Calculations on thermal ALD of CoAl on Al/Co-terminated CoAl(110) from Co(EtCp)2, then AlI3, then H2 (doses: 10 Pa for 2 s then 100 Pa for 10 s then 100 Pa for 10 s, with 5 s purges) with a mean-field microkinetic model on r2SCAN+rVV10//rev-vdW-DF2 (worse than guessing on published processes) (remark: this model missed its lab check; the model has no sink for the precursor's carbon, so any that stays limits growth; the slab's lower magnetic state isn't used; no growth of CoAl; that may be false, as this functional puts deposition too far uphill; not yet steady) yield a net Al deposition per ALD cycle at 100 °C of 0.0076 atoms/nm², a net Co deposition per ALD cycle at 100 °C of 0.0076 atoms/nm², a net Al deposition per ALD cycle at 200 °C of 0.00 atoms/nm² and a net Co deposition per ALD cycle at 200 °C of 0.0054 atoms/nm².
Calculations on thermal ALD of NiAl on Al/Ni-terminated NiAl(110) from Ni(EtCp)2, then Al(CH3)3, then H2 (doses: 10 Pa for 2 s then 100 Pa for 10 s then 100 Pa for 10 s, with 5 s purges) with a mean-field microkinetic model on optB88-vdW//rev-vdW-DF2 (worse than guessing on published processes) (remark: this model missed its lab check; growth from the precursor alone may be false; the model has no sink for the precursor's carbon, so any that stays limits growth; no growth of NiAl, with solid Al4C3 favoured; that may be false, as this functional puts deposition too far uphill; the precursor alone deposits more if its residues can form a compound; a gap in growth may be false, as a full layer can jam in the model) yield a net Al deposition per ALD cycle at 400 °C of 0.98 atoms/nm² and a net Ni deposition per ALD cycle at 400 °C of 0.033 atoms/nm².
Calculations on TaF5/Al(CH3)3 thermal ALD of Al3Ta (TaF5 dosed first) on Al-terminated Al3Ta(110) (doses: 10 Pa for 2 s then 100 Pa for 10 s, with 5 s purges) with a mean-field microkinetic model on r2SCAN+rVV10//rev-vdW-DF2 (worse than guessing on published processes) (remark: this model missed its lab check; saturation is unsure, as dense layers rebuild the surface; self-limited growth, off the film's composition, with solid TaC favoured) yield a net Al deposition per ALD cycle at 200 °C of 0.077 atoms/nm² and a net Ta deposition per ALD cycle at 200 °C of 0.15 atoms/nm².
Calculations on thermal atomic layer deposition of Al3Ti from TiCl4, followed by AlI3 and then H2, on the Al-terminated Al3Ti(110) surface (doses: 10 Pa for 2 s then 100 Pa for 10 s then 100 Pa for 10 s, with 5 s purges) with a mean-field microkinetic model on optB88-vdW//rev-vdW-DF2 (worse than guessing on published processes) (remark: this model missed its lab check; no growth of Al3Ti; that may be false, as this functional puts deposition too far uphill; not yet steady) yield a net Al deposition per ALD cycle at 100 °C of -0.0069 atoms/nm² and a net Ti deposition per ALD cycle at 100 °C of 0.016 atoms/nm².
Calculations on thermal ALD of RuAl on Al-terminated RuAl(100) from Ru(C6H6)(chd), then Al(C2H5)3 (doses: 10 Pa for 2 s then 100 Pa for 10 s, with 5 s purges, chd: 1,3-cyclohexadiene) with a mean-field microkinetic model on optB88-vdW//rev-vdW-DF2 (worse than guessing on published processes) (remark: this model missed its lab check; growth from the precursor alone may be false; the model has no sink for the precursor's carbon, so any that stays limits growth; the cycles deposit an excess of the co-reactant's metal, with solid Al4C3 favoured; the co-reactant alone keeps depositing its own metal) yield a net Al deposition per ALD cycle at 200 °C of 3.2 atoms/nm² and a net Ru deposition per ALD cycle at 200 °C of 0.014 atoms/nm².
Calculations on thermal ALD of IrAl on Al/Ir-terminated IrAl(110) from Ir(acac)(CO)2, then AlH3(N(CH3)3) (doses: 10 Pa for 2 s then 100 Pa for 10 s, with 5 s purges, acac: acetylacetonate) with a mean-field microkinetic model on r2SCAN+rVV10//rev-vdW-DF2 (worse than guessing on published processes) (remark: this model missed its lab check; growth from the precursor alone may be false; the model has no sink for the precursor's carbon, so any that stays limits growth; no growth of IrAl, with solid Al2O3 favoured; that may be false, as this functional puts deposition too far uphill; not yet steady) yield a net Al deposition per ALD cycle at 100 °C of 0.00 atoms/nm² and a net Ir deposition per ALD cycle at 100 °C of 0.0051 atoms/nm².
Calculations on thermal ALD of CuAl2 on Al-terminated θ-CuAl2(001) from Cu(P(CH3)3)(acac), then Al(N(CH3)2)3, then H2 (doses: 10 Pa for 2 s then 100 Pa for 10 s then 100 Pa for 10 s, with 5 s purges, acac: acetylacetonate) with a mean-field microkinetic model on RPBE//rev-vdW-DF2 (worse than guessing on published processes) (remark: this model missed its lab check; the precursor already loosens a ligand as it lands; the model has no sink for the precursor's carbon, so any that stays limits growth; saturation is unsure, as dense layers rebuild the surface; no growth of CuAl2, with solid Al2O3 favoured; that may be false, as this functional puts deposition too far uphill; not yet steady) yield a net Al deposition per ALD cycle at 100 °C of -0.0090 atoms/nm² and a net Cu deposition per ALD cycle at 100 °C of 0.0068 atoms/nm².
With a mean-field microkinetic model on optB88-vdW//rev-vdW-DF2 (worse than guessing on published processes), we obtain for thermal ALD of Al3Sc on Al/Sc-terminated Al3Sc(111) from Sc(N(CH3)2)3, then AlH(CH3)2 (doses: 10 Pa for 2 s then 100 Pa for 10 s, with 5 s purges) (remark: this model missed its lab check; growth from the precursor alone may be false; the model has no sink for the precursor's carbon, so any that stays limits growth; saturation is unsure, as dense layers rebuild the surface; the cycles deposit an excess of the co-reactant's metal, with solid C favoured; the co-reactant alone keeps depositing its own metal) a net Al deposition per ALD cycle at 300 °C of 35000 atoms/nm², a net Sc deposition per ALD cycle at 300 °C of 0.00 atoms/nm², a net Al deposition per ALD cycle at 400 °C of 720 atoms/nm² and a net Sc deposition per ALD cycle at 400 °C of 0.00 atoms/nm².
With a mean-field microkinetic model on RPBE//rev-vdW-DF2 (worse than guessing on published processes), we obtain for thermal ALD of TiAl on Al-terminated γ-TiAl(110) from Ti(N(CH3)2)4, then Al(C2H5)3 (doses: 10 Pa for 2 s then 100 Pa for 10 s, with 5 s purges) (remark: this model missed its lab check; the model has no sink for the precursor's carbon, so any that stays limits growth; saturation is unsure, as dense layers rebuild the surface; no growth of TiAl, with solid C favoured; that may be false, as this functional puts deposition too far uphill; the co-reactant alone keeps depositing its own metal; not yet steady) a net Al deposition per ALD cycle at 400 °C of 0.22 atoms/nm² and a net Ti deposition per ALD cycle at 400 °C of 0.00 atoms/nm².
Calculations on RhAl-on-RhAl(110) thermal ALD (Al/Rh-terminated starting surface, RhF6 pulse then Al(CH3)3 pulse) (doses: 10 Pa for 2 s then 100 Pa for 10 s, with 5 s purges) with a mean-field microkinetic model on RPBE//rev-vdW-DF2 (worse than guessing on published processes) (remark: this model missed its lab check; saturation is unsure, as dense layers rebuild the surface; no growth of RhAl, with solid C favoured; that may be false, as this functional puts deposition too far uphill) yield a net Al deposition per ALD cycle at 100 °C of 0.00 atoms/nm² and a net Rh deposition per ALD cycle at 100 °C of 0.00 atoms/nm².